Simulation summary

| Formula | Symmetry | Functional | Remark | Heat of formation [eV per atom] |
|---|---|---|---|---|
| YAl2Ga6 | P6/mmm | TM | doubtful: it includes the strain energy of another functional's geometry | -0.15 |